Calculations on V_O near the a-ZrO2/a-SiO2 interface (4.1 Å into the amorphous SiO2 from interface 2, at a site bonded to 2 Si) with HSE (remark: one site in one model; this method missed its lab check) yield an isotropic hyperfine coupling constant A_iso of the 29Si nucleus with the most spin density, charge state +1 of -1046.8 MHz.

Calculations on a Si vacancy near the interface of coherently strained Si0.5Ge0.5 on a Si(001) substrate (2.1 Å into the Si0.5Ge0.5 from interface 1, at a site bonded to 1 Ge + 3 Si) with HSE (remark: one site in one model; this method missed its lab check) yield an isotropic hyperfine coupling constant A_iso of the 29Si nucleus with the most spin density, charge state -1 of -372.0 MHz.

Calculations on a Si vacancy near the interface of a ZrO2/SiO2 stack on Si(001) (7.2 Å into the Si from interface 1, the upper (001) face of Si against SiO2, at a site bonded to 4 Si) with HSE (remark: one site in one model; the defect moves or rebonds away from this site; this method missed its lab check) yield an isotropic hyperfine coupling constant A_iso of the 29Si nucleus with the most spin density, charge state -1 of -296.5 MHz.

Calculations on the V_SiH_2 complex near the SiO2/Si0.75Ge0.25(001) interface with the Si0.75Ge0.25 strained to Si (0.9 Å into the Si0.75Ge0.25 from interface 1) with HSE (remark: one site in one model; this method missed its lab check) yield an isotropic hyperfine coupling constant A_iso of the 29Si nucleus with the most spin density, charge state +1 of -273.4 MHz.

With HSE, we obtain for V_Si near the Al2O3/Si(001) interface (4.6 Å into the Si from interface 1, the upper (001) face of Si against Al2O3, at a site bonded to 4 Si) (remark: one site in one model; this method missed its lab check) an isotropic hyperfine coupling constant A_iso of the 29Si nucleus with the most spin density, charge state +1 of -262.3 MHz.

With HSE, we obtain for H interstitial near the interfaces of Hf0.5Zr0.5O2 on SiO2 on Si(001) (1.3 Å into the amorphous SiO2 from interface 1, the upper (001) face of Si against SiO2, bonded to 1 Si at charge +1, bonded to 1 Si at charge -1) (remark: one site in one model; its rebonding leaves an atom further out short of a bond; this method missed its lab check) an isotropic hyperfine coupling constant A_iso of the 29Si nucleus with the most spin density, charge state 0 of -226.1 MHz.

With HSE, we obtain for the H interstitial near the SiO2/Si(001) interface (model 2) (1.4 Å into the Si from interface 1, bonded to 2 Si at charge +1, bonded to 1 Si at charge -1) (remark: one site in one model; this method missed its lab check) an isotropic hyperfine coupling constant A_iso of the 29Si nucleus with the most spin density, charge state 0 of -284.2 MHz.

With HSE, we obtain for a Si vacancy near the interface of HfO2/SiO2 on Si(110) (2.8 Å into the Si from interface 1, the upper (110) face of Si against SiO2, at a site bonded to 4 Si) (remark: one site in one model; this method missed its lab check) an isotropic hyperfine coupling constant A_iso of the 29Si nucleus with the most spin density, charge state +1 of -202.3 MHz.

With HSE, we obtain for an O vacancy with added F near the interface of SiO2 on Si0.5Ge0.5(001) strained to Si (0.3 Å into the Si0.5Ge0.5 from interface 1) (remark: one site in one model; this method missed its lab check) an isotropic hyperfine coupling constant A_iso of the 29Si nucleus with the most spin density, charge state 0 of -398.6 MHz.